Within r2SCAN, the point defect Cl_i in Ta2AlC (tantalum aluminum carbide) [P6_3/mmc] (most stable site, Cl next to 2 Ta and 3 Al, Cl taken from HCl with release of H2) (remark: not checked against measurements) is found to have a solution energy E_sol excluding zero-point energy of 3.12 eV and a ZPE-corrected solution energy of 3.12 eV.
Within HSE06, vanadium at the gallium position in IGZO (InGaZnO4) [P2/m] (Ga and Zn ordered in rows, charge 0, spin 1, about Cs symmetry, nucleus: Zn with 4 O at 1.98 to 2.00 Å, 3.18 Å from the atom with the most spin, mean of 2 alike) (remark: the isotropic part lacks core polarization) is found to have a zinc-67 hyperfine interaction along the principal axis of weakest coupling of 3.88 MHz, an intermediate-magnitude principal value of the ⁶⁷Zn hyperfine tensor of 3.90 MHz and a largest-magnitude principal value of the ⁶⁷Zn hyperfine tensor of 4.42 MHz.
InSb (F-43m) with Sn on 3.12% of the In sites (4.5×10²⁰ cm⁻³) (periodic array of neutral dopants, at the undoped r2SCAN+rVV10 lattice, no spin-orbit coupling) was studied in HSE06 on r²SCAN geometries (remark: this method missed its lab check; the sampled k-points may miss some valleys), where its optical (conductivity) effective mass of electrons equals 0.165 mₑ and its bare plasma energy equals 1.94 eV.
N on P's site next to interstitial H in zinc-blende GaP [F-43m] (charge 0, spin 1/2, about C3v symmetry, nucleus: P with 4 Ga at 2.35 to 2.36 Å, 5.81 Å from the atom with the most spin, mean of 3 alike) was studied in PBEsol on HSE06 geometries, where its net unpaired spin inside the atomic Voronoi polyhedron equals 0.020 electrons.
An N atom (bonded to 2 C and Al) of intact adsorbed Al(NMe2)3 on bare CoSi2(111), ending in a Si-Co-Si trilayer (coverage 0.91 per nm²) was studied in r²SCAN on r²SCAN+rVV10 geometries (remark: the hole is probably overscreened in this small cell), where its final-state partial charge on N from Bader analysis, including the charge of the core hole equals -1.28 e and its Bader electron gain ΔN of the adsorbate in response to core ionization (overestimates the transferred charge) equals 0.47.
The point defect Li_Si in silicon carbodiimide nitride (Si2CN4) [Aea2] was studied in DD-RSH-CAM, where its trap level Et − Ev (0/3+) equals 2.16 eV, its trap depth Ec − Et (0/3+) equals 5.30 eV, its acceptor ionization energy (-/0) equals 2.45 eV, its trap depth Ec − Et (-/0) equals 5.01 eV, its trap level Et − Ev (2-/-) equals 2.93 eV and its trap depth Ec − Et (2-/-) equals 4.53 eV.
Within r²SCAN+rVV10 on rev-vdW-DF2 geometries, an ordered monolayer of the phosphonic acid C2H7O3P (R-PO(OH)2 → RPO3H* + ½ H2, R = ethyl) on pristine Rh(111) (remark: this kind of calculation missed its lab check) is found to have a surface density that minimises the energy per adsorbed molecule (3.22, 4.02 and 4.6 compared) of 4.02 molecules/nm².
the gas-phase dissociative ionization e⁻ + MoF5(SMe) → MoF5 + SMe⁺ (rearranged) + 2 e⁻ was studied in PBE0-D3(BJ)//ωB97X-D3(BJ) (remark: not checked against measurements), where its thermodynamic threshold (T = 0 K) equals 9.33 eV.
a short-circuited Pt(111)/Hf0.5Zr0.5O2(111)/Pt(111) capacitor with the film in the ferroelectric Pca2_1 phase (8 cation planes thick, ordered alloy, fcc Pt strained to fit the film, abrupt single-domain model, polarization counted from cubic fluorite) was studied in TASK on r²SCAN+rVV10 geometries (remark: the same calculation in HSE06 missed its lab check; an electrode reconstructed), where its EC − EF at the interface that the polarisation points away from equals 2.89 eV, its electron barrier height for polarization directed toward the interface equals 2.85 eV, its hole barrier Φh at the interface with negative bound polarization charge equals 2.42 eV and its φBp at the interface where P points from the film into the electrode equals 2.47 eV.
Within HSE06, the Ca_Hf-W_Hf complex in monoclinic hafnia [P2_1/c] (in its lowest form at each charge) (remark: the supercell may bias an open shell's anisotropy; not checked against measurements) is found to have a slope of defect formation energy vs. (001) biaxial tensile strain, charge state -2, Fermi level at VBM of -166 meV/% and a linear coefficient of E_f(ε) for uniaxial stress in the [100] direction, ε > 0 in tension, charge state -2, εF at the VBM of -117 meV/%.
Within PBEsol on r²SCAN geometries, Cr on Ta's site in Ta4N5 [I4/m] (rich limits set by the pure elements or spontaneous vacancies, ignoring other compounds) (remark: not checked against measurements) is found to have a dissolution energy of Cr from bulk Cr (Ta-rich) of 2.08 eV and a dissolution energy of Cr from bulk Cr (N-rich) of -0.75 eV.
Within transition-state theory on RPBE//r²SCAN+rVV10, the reaction B(CH3)3(g) → B(CH3)2* + CH3* (dissociative adsorption) at the two atoms of one dimer (bare C and bare C) on diamond(001) (2×1), H-covered apart from the site (1.01 nm² cell) (remark: r2SCAN+rVV10 missed its lab check on barriers) is found to have a log10 of the rate in s⁻¹ per unoccupied site for gas-phase reactant at 1 Torr crossing the barrier at 700 °C of -9.1, a log10 of the rate in s⁻¹ per unoccupied site for gas-phase reactant at 1 Torr crossing the barrier at 900 °C of -7.7 and a log10 of the rate in s⁻¹ per unoccupied site for gas-phase reactant at 1 Torr crossing the barrier at 1100 °C of -6.6.
Within HSE06, the point defect Rh_Hf in ordered Hf0.5Zr0.5O2 [Pc] (net spin 1 μB at charge -4 and 0 μB at charge -5, in a metastable form at charge -5) (remark: it has rearranged away from the named sites; one charge is never the lowest (negative U); such energies were too low in their lab check) is found to have a vertical electron photoionization energy of the defect in charge state -5 of 1.67 eV.
Within HSE06 on r²SCAN geometries, a Zn atom (bonded to 4 O; 2.48 Å from the defect) at an O vacancy holding two H (charge +2; as one H on metal and a hydroxyl; the missing O was bonded to 2 In, 1 Ga and 1 Zn; nearest metals In at 2.2 Å, Zn at 2.2 Å, In at 2.3 Å, Ga at 2.3 Å and In at 3.4 Å) in amorphous In-Ga-Zn-O (In:Ga:Zn = 5:1:3) (remark: such values missed their lab check; a learned potential made the glass; the sign means little, as η is near 1) is found to have a ⁶⁷Zn quadrupolar coupling constant C_Q of 28.6 MHz.
Within PBEsol ΔSCF on r²SCAN+rVV10 geometries, an N atom (bonded to 2 C and Zr, and to Si of the surface; one of 2 alike) of intact adsorbed Zr(NMe2)4 on dehydrated amorphous SiO2 surface exposing strained silicon atoms and bearing 1.4 free OH groups per square nanometer (coverage 0.69 per nm²) (remark: not checked against measurements; one small patch, and a learned potential made the glass; the surface is metastable, as it has a lower form) is found to have a core-level shift (CLS) of N 1s relative to N with 2 C and one Zr as bonded neighbours in the isolated Zr(NMe2)4 molecule of 2.11 eV.
The etch step *Sn + *OH + HF(g) + HF(g) → *Sn-F + HF(g) + H2O(g) (HF turning OH into H2O, with a second HF as the proton's relay) on hydroxylated rutile SnO2(110), with 4.7 terminal OH and 4.7 bridging OH per nm² (1.29 nm² cell) was studied in transition-state theory on HSE06-D3(BJ)//r²SCAN+rVV10 (remark: not checked against measurements; sensitive to the slab's thickness; the products lie above the transition state), where its common logarithm of the rate coefficient in s⁻¹ for crossing the barrier from the adsorbed state at 25 °C equals -3.4, its common logarithm of the rate coefficient in s⁻¹ for crossing the barrier from the adsorbed state at 250 °C equals 3.1 and its common logarithm of the rate coefficient in s⁻¹ for crossing the barrier from the adsorbed state at 600 °C equals 6.4.
The point defect Pt_i in 4H-silicon carbide (4H polytype, charge -1, spin 1/2, about C1 symmetry, nucleus: Si with 4 C at 1.84 to 1.89 Å, 2.98 Å from the atom with the most spin) was studied in DD-PBE0 on HSE06 geometries (remark: rough, as it's sensitive to the k-mesh; the isotropic part lacks core polarization), where its ²⁹Si isotropic hyperfine coupling constant equals -21.4 MHz and its ²⁹Si dipolar hyperfine coupling T (A∥ = a_iso + 2T) equals -1.58 MHz.
The Si_In-Zn_In complex in cubic indium(III) oxide (charge +1, spin 1/2, on the In site with 6 O at a mean 2.19 Å and the In site with 6 O at a mean 2.19 Å, about C1 symmetry, nucleus: In with 5 O at 2.09 to 2.19 Å, 4.31 Å from the atom with the most spin) was studied in HSE06 (remark: a lower, rearranged state exists), where its ¹¹⁵In nuclear quadrupole coupling constant equals 284 MHz, its quadrupolar asymmetry parameter ηQ equals 0.54, its net unpaired spin inside the atomic Voronoi polyhedron equals -0.001 electrons, its s contribution to the site's PAW-sphere spin magnetisation equals -0.001 electrons and its p contribution to the site's PAW-sphere spin magnetisation equals -0.001 electrons.
The band of the symmetric Si-H stretch of SiH3 bonded to Si (2 modes per cell) at the reacting site after the step Si2H6(g) → SiH3* + SiH3* (at two neighbouring top atoms (bare Si and bare Si)) on otherwise hydrogen-covered silicon (111) face (1.2 nm² cell) was studied in rev-vdW-DF2 (remark: not checked against measurements; the product may have lower forms), where its infrared band strength per cell for out-of-plane polarisation equals 34 km/mol.
Within optB86b-vdW on r²SCAN geometries, beryllium diffusion by exchange with a vacancy in tantalum mononitride (TaN) [P-6m2] (on N's site, paired with a vacancy of N) (remark: the same calculation in r2SCAN missed its lab check; may not be converged with the cell's size) is found to have an activation energy of diffusion at a fixed vacancy concentration of 2.77 eV.
Within ωB97M-V/SMD//B3LYP-D4, the breaking of the Ga-N bond in a cluster model of GaN, Ga(OH)2(H2O)-NHGa(OH)2(H2O), on reaction with F⁻ in the aqueous phase (3 further explicit waters, etchant at 1 mol/L, a path on which the metal first binds the new group) (remark: this method missed its lab check; includes the metal's uptake of water; the metal may hold too few waters; forms with a further bridge, which can be much lower, were left out) is found to have an electronic energy ΔE of the first TS (formation of the gallium-fluorine bond) with the isolated reactants as zero of -65.7 kJ/mol.
A Si atom (bonded to 4 O at 1.57 to 1.70 Å; 3.5 Å from the defect's centre; 0.9 Å into the amorphous Hf0.5Zr0.5O2 from the SiO2/Hf0.5Zr0.5O2 interface nearest the channel's lower face) at an O vacancy (charge +2; 2.3 Å into the amorphous SiO2 from the SiO2/Hf0.5Zr0.5O2 interface nearest the channel's lower face) in a stack of Hf0.5Zr0.5O2 on Si(001) with an interfacial SiO2 layer was studied in r²SCAN ΔSCF on HSE06 geometries (remark: atoms' shifts narrowly missed their lab check; one small model of the interface; includes a wider rearrangement of the stack; atoms move off their sites; a final state kept from drawing electrons into an empty level; the frozen core made Si's shifts 12% too large in test molecules), where its defect-induced shift in the Si 2p binding energy of the same atom equals -0.27 eV.
Within harmonic transition-state theory on rev-vdW-DF2, the reaction AlH3I* → AlH3* + I* on Al/Cu-terminated η2-CuAl(001) (axes b < c < a) (remark: this method missed its lab check on barriers) is found to have a log10 kf(200 °C) in s⁻¹ of 8.3, a log10 kf(300 °C) in s⁻¹ of 9.0, a log10 kf(400 °C) in s⁻¹ of 9.5 and a log10 of the reverse rate constant in s⁻¹ at 300 °C, per site at unit coverages of 8.1.
Fe on B's site in TiB2 [P6/mmm] was studied in RPBE on r²SCAN geometries (remark: not checked against measurements; may not be converged with the cell's size), where its dissolution energy of Fe with elemental bulk Fe and B as reference states equals 4.78 eV.
A C atom (bonded to 3 H and C; one of 6 alike) of intact adsorbed 2,2,6,6-tetramethyl-3,5-heptanedione (enol) on bare Mo(110) (coverage 0.65 per nm²) was studied in r²SCAN ΔSCF on r²SCAN+rVV10 geometries (remark: its lab check passed, but had no case like this), where its C 1s binding energy (referenced to the Fermi level, calibrated to one measured line) equals 284.90 eV.
Within TASK on r²SCAN geometries, Sb-doped MgZnO2 (Pmc2₁), 6.25% Sb_Mg, 1.3×10²¹ cm⁻³ (ordered alloy, periodic array of neutral dopants, at the undoped r2SCAN lattice, site symmetry m, no spin-orbit coupling) (remark: not checked against measurements; another form is close in energy, and other methods may prefer it) is found to have a change in energy with doping of the lowest level arising from valence band edge splitting of -0.117 eV, a lowest-sublevel spectral weight of the split valence band edge Ev of 45 %, an energy of the second-lowest VBM-derived level in the doped crystal relative to the undoped VBM of 0.113 eV and a spectral weight of the second-lowest VBM-derived level of 38 %.
Within r2SCAN, a Ga atom (bonded to 5 O; 2.44 Å from the defect) at an O vacancy holding two H (charge +2; as one H on metal and a hydroxyl; the missing O was bonded to 3 Ga; nearest metals Ga at 1.9 Å, Ga at 2.3 Å, Ga at 2.5 Å, Ga at 2.7 Å and Ga at 2.9 Å) in amorphous Ga2O3 (remark: not checked against measurements; a learned potential made the glass; without the cell's charged background, about 0.2 eV higher per unit of positive charge; with the core hole its sign may differ) is found to have an initial-state contribution to the Ga 1s binding energy shift from the average over Ga atoms in the defect-free film of 0.28 eV and an initial-state contribution to the Ga 1s binding energy shift, referenced to the same atom with no defect present of 0.38 eV.
Within ωB97M-V//ωB97X-D3(BJ), the gas-phase conversion of SiCl3NH2 to SiCl2(NH2)2 via protonolysis by NH3 with release of HCl is found to have a molar reaction enthalpy ΔrH at T = 298 K of 13.7 kJ/mol, a reaction Gibbs energy ΔrG at 100 °C and 1 bar of 17.5 kJ/mol, a reaction Gibbs energy ΔrG at 200 °C and 1 bar of 18.1 kJ/mol, a reaction Gibbs energy ΔrG at 300 °C and 1 bar of 18.5 kJ/mol and a reaction Gibbs energy ΔrG at 400 °C and 1 bar of 18.7 kJ/mol.
Within rev-vdW-DF2 on r²SCAN+rVV10 geometries, one Ca atom on suspended single-layer 1T-PtSe2 with a closest-spaced pair of V_Se, one per face (remark: not checked against measurements; leaving the opening costs more) is found to have a barrier to cross the sheet from its landing position of 1.35 eV.
Within ωB97M-V//ωB97X-D3(BJ), gaseous Hf(OMe)3(py) (name: trimethoxo(pyridine)hafnium) (remark: not checked against measurements) is found to have an adiabatic electron affinity EA_ad (anion undergoes rearrangement) of 0.89 eV.
Within PBE0-D3(BJ)/SMD//B3LYP-D4, the wet-etch step in which H3PO4 in water breaks the Si-O bond of the SiO2 cluster model Si(OSiH3)F2-OSiH3 (no further explicit waters, etchant at 1 mol/L, an alternative to the lowest path found, associative path) (remark: this method missed its lab check) is found to have a Gibbs free energy of activation ΔG‡ at 25 °C for the greatest climb from the reactants or any previously reached minimum of 65.6 kJ/mol.
An ordered monolayer of the phosphonic acid C18H39O3P (R-PO(OH)2 → RPO3* + H2, R = octadecyl) on clean NiAl(110) was studied in r²SCAN+rVV10 on rev-vdW-DF2 geometries (remark: this kind of calculation missed its lab check; at one density or more, the molecules pull a cation off the surface, and may etch it), where its packing density with the lower energy per molecule (3.46 vs. 4.33) equals 3.46 molecules/nm².